DFT results

RPBE//r²SCAN+rVV10 run on hydroxylated monoclinic ZrO2(001) with 7.5 bridging OH/nm², reaction O-HfCl3* + H2O → O-HfCl2(OH)* + HCl (co-reactant's ligand exchange; following O-H* + HfCl4 → O-HfCl3* + HCl; the grafted Hf is bonded to two O and one OH of the surface), A = 1.07 nm² per surface cell (remark: not checked against measurements; other bonds change too) finished: E(separated products) − E(separated reactants) = 0.03 eV, energy of reaction from isolated reactants to adsorbed products, before any product desorbs = -0.01 eV, desorption energy E_des (gaseous product) = 0.04 eV
rev-vdW-DF2//r²SCAN+rVV10 run on clean Cu(111), reaction [C4H10O3P]* + HfCp(NMe2)3 → NMe2* + [C4H10O3P]Hf(C5H5)(NMe2)2* (HfCp(NMe2)3 = (cyclopentadienyl)tris(dimethylamido)hafnium) at a full inhibitor layer of butylphosphonic acid (bound by BuPO3H2 → PC4H10O3* + ½ H2; 5.4 per nm²), A = 1.48 nm² per cell (remark: not checked against measurements; a product has no bond to the surface, and might desorb; a surface atom is drawn up, over an unknown barrier) finished: adsorbed-product state energy with respect to the isolated reactants = 0.09 eV
optB88-vdW//rev-vdW-DF2 run on AlCl3I* ⟶ AlCl3* + I* at the Al-terminated (110) facet of γ-phase TiAl (remark: this method puts whole depositions too far uphill) finished: reaction energy at infinite separation of the adsorbed species = -0.54 eV
r²SCAN+rVV10 run on Ir(111) with a terrace F coverage of 1.0 nm⁻², etch step *IrF3 + *F → IrF4(g) (the Ir is an adatom, and takes F from the terrace), surface area of 1.02 nm² per cell (remark: not checked against measurements; the open-shell product is less sure) finished: energy change of reaction through to fully separated products = 3.26 eV, desorption energy of the product molecule = 2.74 eV, E_des of the product from its lowest-energy adsorbed state found = 2.79 eV
optB88-vdW//rev-vdW-DF2 run on surface reaction NH3* + Cl* → NH2* + HCl* on the Si-terminated NiSi2(111) surface (remark: not checked against measurements) finished: reaction energy at infinite separation of the adsorbed species = 1.07 eV
r²SCAN+rVV10//rev-vdW-DF2 run on the reaction SiF2CH3* → CH3* + SiF2* on Mo(110) (remark: not checked against measurements) finished: reaction energy at infinite separation of the adsorbed species = -0.14 eV
r²SCAN+rVV10 run on a-InGaZnO4 surface, OH coverage 6.9 nm⁻², reaction O-H* + O-W(NtBu)2(NMe2)* → (O)2W(NtBu)2* + HNMe2 (later ligand exchange; following O-H* + W(NtBu)2(NMe2)2 → O-W(NtBu)2(NMe2)* + HNMe2; the grafted W is bonded to one O and one OH of the surface), A = 1.16 nm² per surface cell (remark: not checked against measurements; one patch of a glass that a learned potential made) finished: net reaction energy to the desorbed, separated products = 0.32 eV, reaction energy to the adsorbed products, before desorption = 0.56 eV
ωB97M-V//r²SCAN+rVV10 run on a-WO3 surface (4.1 OH nm⁻²) representing the native oxide of tungsten, reaction OH* + AcOH → OAc* + H2O (AcOH = acetic acid), A = 1.46 nm² per cell (remark: not checked against measurements; one patch of a glass that a learned potential made) finished: E(separated products) − E(separated reactants) = -0.18 eV
rev-vdW-DF2//r²SCAN+rVV10 run on amorphous Si2N2O with 1.7 NH2, 3.4 OH and 3.4 NH per nm², reaction O-[C3H9Si]* + MoCl5 → O-MoCl4* + [C3H9Si]Cl at a full inhibitor layer of (dimethylamino)trimethylsilane (bound by SiMe3(NMe2) + H* → SiC3H9* + C2H7N; 2.5 per nm²), 1.18 nm² cell (remark: not checked against measurements; its edge-sharing tetrahedra may be unusually reactive; one patch of a glass that a learned potential made; the slab has a lower form) finished: E(separated products) − E(separated reactants) = -0.17 eV
RPBE//r²SCAN+rVV10 run on clean W(110), reaction SiMe2(C2H4CF3)(NMe2) → C7H15F3NSi* + H* (by C-H scission; SiMe2(C2H4CF3)(NMe2) = (dimethylamino)dimethyl(3,3,3-trifluoropropyl)silane), A = 1.13 nm² per cell (remark: not checked against measurements) finished: energy of the adsorbed products relative to the separated reactants, with surface annealing = -0.02 eV
rev-vdW-DF2//r²SCAN+rVV10 run on otherwise bare Si(001)-2×1 with a single-atomic-layer Ge termination, reaction C(CH3)3* → H* + CH2C(CH3)2(g) (β-hydride elimination; the group's β H atom goes to a surface Ge atom that is two bonds from its site) at the two atoms of one dimer (Ge-C(CH3)3 and Ge-H), A = 2.36 nm² per surface cell (remark: not checked against measurements; a state with two lone dangling bonds may have a lower, spin-polarized form) finished: reaction energy to the adsorbed products, before desorption = 0.85 eV
ωB97M-V//r²SCAN+rVV10 run on hydroxylated (101) surface of α-cristobalite SiO2, 4.9 OH nm⁻², all single silanols, reaction Mg-O-H* + Hf(NMe2)4 → Mg-O-Hf(NMe2)3* + HNMe2 (next cycle's ligand exchange; following O-H* + MgCp2 → O-Mg(C5H5)* + CpH and then O-Mg(C5H5)* + H2O → O-Mg(OH)* + CpH; the grafted Mg is bonded to two O and one OH of the surface), A = 1.63 nm² per surface cell (remark: not checked against measurements; the reference surface relaxed to a lower form) finished: E(separated products) − E(separated reactants) = -1.05 eV, energy of reaction from isolated reactants to adsorbed products, before any product desorbs = -2.32 eV, desorption energy E_des (gaseous product) = 1.28 eV
HSE06-D3(BJ)//r²SCAN+rVV10 run on hydroxylated MgO(111), with 13.1 bridging OH per nm², reaction O-H* + SiMe3(NMe2) → O-SiMe3* + HNMe2 (first ligand exchange), 0.91 nm² cell (remark: not checked against measurements; other bonds change too) finished: E(separated products) − E(separated reactants) = -1.03 eV, energy of reaction from isolated reactants to adsorbed products, before any product desorbs = -1.60 eV, desorption energy E_des (gaseous product) = 0.57 eV
rev-vdW-DF2//r²SCAN+rVV10 run on bare Ge(100) slab with p(2×2) dimer buckling, etch step F2(g) → 2 F (each on 1 Ge) (F2 breaking its F-F bond), simulation cell of 1.28 nm² (remark: not checked against measurements) finished: ΔE_rxn from isolated reactants to product = -7.01 eV
HSE06-D3(BJ)//r²SCAN+rVV10 run on clean AlN(11-20), reaction Mg (adatom) + Al (top layer) → Mg (top layer) + Al (adatom) (an adatom's exchange into the top layer), 1.07 nm² cell (remark: not checked against measurements) finished: reaction energy = 0.64 eV
RPBE//rev-vdW-DF2 run on ScBr3* + AlI2* -> AlBrI2* + ScBr2* on Al/Sc-terminated Al3Sc (111) (remark: this method puts whole depositions too far uphill) finished: reaction energy at infinite separation of the adsorbed species = 0.70 eV
rev-vdW-DF2 run on dissociation of adsorbed CH3NH2 into adsorbed CH3NH and H on Ru(10-11) (remark: not checked against measurements) finished: reaction energy at infinite separation of the adsorbed species = -0.46 eV
ωB97M-V//r²SCAN+rVV10 run on uncovered (110) surface of TiO2 in the rutile structure, etch step *Ti + *OH + HBr(g) → *Ti-Br + H2O(g) (HBr turning OH into H2O; once the site has reacted with 1 HBr), surface area of 1.15 nm² per cell (remark: not checked against measurements; sensitive to the slab's thickness) finished: energy of reaction between the separated reactants and the separated products = 0.86 eV, ΔE_rxn (separated reactants → separated products, most favourable site found) = 0.37 eV, energy of reaction from the isolated reactants to the adsorbed products, without desorption = -1.13 eV
HSE06-D3(BJ)//r²SCAN+rVV10 run on amorphous HfO2 with 6.7×10¹⁴ OH/cm², reaction C4H9S* + H2O → BuSH + OH* at a full inhibitor layer of butanethiol (bound by BuSH + OH* → C4H9S* + H2O; 3.3 per nm²), A = 1.19 nm² per cell (remark: r2SCAN+rVV10 missed its lab check on layers' densities and losses; one patch of a glass that a learned potential made) finished: E(separated products) − E(separated reactants) = 0.55 eV
RPBE//rev-vdW-DF2 run on *Al(C2H5)(CH3O) → *Al(C2H5) + *CH3O on the Al-terminated (110) facet of Al3Ta (remark: this method puts whole depositions too far uphill) finished: reaction energy at infinite separation of the adsorbed species = 0.58 eV
r²SCAN+rVV10//rev-vdW-DF2 run on *CHCHCHCC → *CHCHCH + *C2 on the Al-terminated (100) facet of RuAl (remark: not checked against measurements) finished: reaction energy at infinite separation of the adsorbed species = 0.18 eV
rev-vdW-DF2 run on reaction Pt(cod)* → Pt(cyclo[CH2CH2CHCHCH2CHCHCH])* + H* on Si-terminated PtSi(011) (axes b < a < c), cod: 1,5-cyclooctadiene (remark: this method puts whole depositions too far uphill) finished: reaction energy at infinite separation of the adsorbed species = -0.63 eV
PBE0-D3(BJ) on r²SCAN+rVV10 geometries run on amorphous-phase CaMgSi2O6, reaction Si-O + H2O → Si-OH + H-O of one molecule with one Si-O bond, single typical site, bond length 1.68 Å, target Si coordination: 4 O, leaving O coordination: 2 Si and 1 Ca, angles to the bond at O: 89°, 124° (remark: the same calculation in r2SCAN+rVV10 missed its lab check on reaction energies; a learned potential made the glass; other bonds change too; the search is unsure in glasses with a metal; includes a lasting rearrangement of the glass) finished: energy of the product minus that of the free molecule plus the empty glass = 0.50 eV
r²SCAN+rVV10 run on Nb(110) with a terrace F coverage of 3.3 nm⁻², etch step *NbOF + *F → NbOF2(g) (the Nb is an adatom, and takes F from the terrace), surface area of 1.23 nm² per cell (remark: not checked against measurements; its electronic state is in doubt; the product is barely a minimum) finished: reaction energy to the adsorbed products, before desorption = 0.61 eV
rev-vdW-DF2 run on dissociation of adsorbed SiH2F into adsorbed SiHF and H on the Co/Si-terminated CoSi(100) surface (remark: not checked against measurements) finished: reaction energy at infinite separation of the adsorbed species = 0.25 eV
RPBE//rev-vdW-DF2 run on the reaction CH2C(O)CHC(CH2)O* → CH2C(O)CHC(CH)O* + H* on Pt(111) (remark: not checked against measurements) finished: reaction energy at infinite separation of the adsorbed species = -0.01 eV
optB88-vdW//rev-vdW-DF2 run on reaction Ir(C2H4)2(Cp)* → Ir(C2H4)(Cp)* + C2H4* on Al/Ir-terminated IrAl(110) (remark: this method puts whole depositions too far uphill) finished: reaction energy at infinite separation of the adsorbed species = -2.08 eV
HSE06-D3(BJ)//r²SCAN+rVV10 run on otherwise clean InP(110), reaction C2H5* → H* + C2H4(g) (β-hydride elimination; the group's β H atom goes to a surface P atom that is bonded to its site) at two bonded surface atoms (In-C2H5 and bare P), 1.47 nm² cell (remark: not checked against measurements; the reference surface relaxed to a lower form) finished: net reaction energy to the desorbed, separated products = 0.80 eV, reaction energy to the adsorbed products, before desorption = 0.54 eV, desorption energy E_des (gaseous product) = 0.26 eV
HSE06-D3(BJ)//r²SCAN+rVV10 run on Si(110), with one H on each top Si atom, etch step (*Si)(*SiH)2Si(OH) + H2O2(g) → (*SiH)2Si(OH)2 + *Si(OH) (H2O2 breaking the Si-Si back bond), 1.25 nm² cell (remark: not checked against measurements) finished: ΔE_rxn from isolated reactants to product = -4.55 eV
rev-vdW-DF2//r²SCAN+rVV10 run on amorphous Si3N4 with 4.3 NH2 and 4.3 NH per nm², reaction NH2* + nPrCOOH → C4H7O2* + NH3 (nPrCOOH = butanoic acid), 1.16 nm² cell (remark: not checked against measurements; its edge-sharing tetrahedra may be unusually reactive; one patch of a glass that a learned potential made; the slab has a lower form) finished: adsorbed-product state energy with respect to the isolated reactants = -0.86 eV, E(separated products) − E(separated reactants) = -0.68 eV, desorption energy E_des of the gas-phase product = 0.18 eV
optB88-vdW//r²SCAN+rVV10 run on amorphous Al2O3 with 7.2×10¹⁴ OH/cm², reaction Mo(cht)(CO)3 → Mo(cht)(CO)2* + CO (Mo(cht)(CO)3 = tricarbonyl(cycloheptatriene)molybdenum) at a full inhibitor layer of ethanol (bound by EtOH + OH* → C2H5O* + H2O; 5.4 per nm²), less one molecule per cell,, A = 1.11 nm² per cell (remark: not checked against measurements; a spectator ligand has slipped on or left its metal; one patch of a glass that a learned potential made; the separated products may be too high; the slab has a lower form) finished: E(separated products) − E(separated reactants) = 1.44 eV
rev-vdW-DF2 run on surface decomposition of CHCCHC* to CHCCC* + H* on the Al termination of θ-CuAl2(001) (remark: not checked against measurements; the surface itself rearranges) finished: reaction energy at infinite separation of the adsorbed species = 0.23 eV